{"compound": "trigonal HfZrCS", "space_group": "P-3m1, no. 164", "system": "neutral vacancy on the C sublattice (V_C) (next to 6 Hf), vs. pure elements, 32 atoms/cell", "method": "PBEsol", "formation energy [eV]": 3.3}
{"compound": "MnFe4CoNi2", "space_group": "P2/m", "system": "neutral Mn-on-Ni antisite, 32-atom cell, from the pure elements", "method": "PBEsol", "remark": "doubtful", "formation energy [eV]": 0.0}
{"compound": "hexagonal ZrWMo2S8", "space_group": "P-6m2, no. 187", "system": "neutral vacancy on the S sublattice (V_S) (site 4 of 4), vs. pure elements, 36 atoms/cell", "method": "r2SCAN+rVV10", "formation energy [eV]": 2.7}
{"compound": "tetragonal PdAu9Ag2", "space_group": "P4/mmm, no. 123", "system": "neutral vacancy on the Ag sublattice (V_Ag), vs. pure elements, 24 atoms/cell", "method": "r2SCAN+SOC", "remark": "doubtful: it includes the strain energy of another functional's geometry", "formation energy [eV]": 0.7}
{"compound": "monoclinic Mg4CdZnO6", "space_group": "C2/m, no. 12", "system": "neutral vacancy on the Mg sublattice (V_Mg) (site 1 of 2), vs. pure elements, 24 atoms/cell", "method": "HSE06", "remark": "doubtful: it includes the strain energy of another functional's geometry", "formation energy [eV]": 8.9}
{"compound": "orthorhombic Ta2NbMoB4", "space_group": "Amm2, no. 38", "system": "neutral interstitial He (He_i), vs. pure elements, 24 atoms/cell", "method": "PBEsol", "formation energy [eV]": 5.9}
{"compound": "monoclinic ordered Ru2Ge1.5Si1.5", "space_group": "C2, no. 5", "system": "neutral vacancy on the Si sublattice (V_Si) (8-fold site), vs. pure elements, 40 atoms/cell", "method": "PBEsol", "formation energy [eV]": 4.0}
{"compound": "BaLaCuS2Se", "space_group": "Cmcm", "system": "neutral Se-on-S antisite, 36-atom cell, from the pure elements", "method": "LDA", "remark": "doubtful: it includes the strain energy of another functional's geometry", "formation energy [eV]": 0.4}